DFT results

elementary step SiH2F* → SiH2* + F* on the Si-terminated (011) surface of PtSi (axes b < a < c); r2SCAN+rVV10//rev-vdW-DF2 (remark: not checked against measurements); reaction energy (each species adsorbed separately) -0.50 eV
the reaction SiClOH* → SiOH* + Cl* on Si-terminated tetragonal WSi2(112); RPBE//rev-vdW-DF2 (remark: not checked against measurements); reaction energy (each species adsorbed separately) -0.23 eV